Computed values

## CH3CH2CH3 adsorbed on Si-terminated ZrSi2(021) (axes c < a < b)
detailed balance with unit sticking on r²SCAN+rVV10//rev-vdW-DF2 results
remark: the same calculation in rev-vdW-DF2 missed its lab check on binding energies
log10(k_des/s⁻¹) at 200 °C: 12.3
log10(k_des/s⁻¹) at 300 °C: 12.7
log10(k_des/s⁻¹) at 400 °C: 13.0

## solid Al(C10H18N3)H2 (C10H18N3 has SMILES CN(C)Cc1ccc(CN(C)C)[n-]1), molecular crystal, space group P21/c, Z = 4 in the primitive cell
rev-vdW-DF2 results
average Al–N bond length: 2.120 angstrom
closest approach of carbon and hydrogen atoms in different molecules: 2.57 angstrom
intermolecular d_min(H···H): 2.13 angstrom
intermolecular d_min(C···C): 3.44 angstrom
closest approach of aluminum and carbon atoms in different molecules: 3.91 angstrom

## amorphous In-Zn oxide (In:Zn = 1:3), O atom (bonded to 4 Zn; 2.84 Å from the defect) at an O vacancy holding two H (charge 0; as two H on metals; the missing O was bonded to 1 In and 3 Zn; nearest metals Zn at 1.9 Å, Zn at 2.1 Å, Zn at 2.2 Å, In at 2.3 Å and Zn at 3.0 Å)
LAK on r²SCAN geometries results
remark: such values missed their lab check; a learned potential made the glass
¹⁷O quadrupolar coupling constant C_Q: 2.27 MHz

## w-ZnO:Mg with Mg at 50% of cation sites, (0001) epitaxial film, 0% biaxial strain, alloy modeled by one Zn24Mg24O48 SQS
HSE06 on r²SCAN+rVV10 geometries results
remark: this method missed its lab check
computed band gap (counting any defect levels): 3.7 eV